LC-ωPBE-D3(BJ)/SMD//B3LYP-D4 gives Si-N bond cleavage in Si(NH$_{2}$)(OH)$_{2}$-NH$_{2}$ (silicon nitride cluster model) by HO$_{2}$⁻ in water, O-O bond of HO$_{2}$⁻ retained (3 further explicit waters, etchant at 1 mol/L, associative path) (remark: this method missed its lab check; ωB97M-V's Si-N barriers are far below those from measured etch rates) a Gibbs free energy barrier at 25 °C (largest rise from the reactants or any preceding minimum) of 36.1 kJ mol⁻¹ and a log10 of the Eyring rate constant per bond (s⁻¹) at 25 °C and 1 M etchant of 6.5.

PBE0-D3(BJ)/SMD//B3LYP-D4 gives aqueous-phase Si–Br bond breaking induced by the OH⁻ ion in Si(SiH$_{3}$)$_{3}$–Br (model cluster for halogen-etched silicon) (6 further explicit waters, etchant at 1 mol/L, direct path with no adduct) (remark: this method missed its lab check; rough, as its top isn't a saddle) a Gibbs free energy barrier at 25 °C (largest rise from the reactants or any preceding minimum) of 33.6 kJ mol⁻¹ and a log10 of the Eyring rate constant per bond (s⁻¹) at 25 °C and 1 M etchant of 6.9.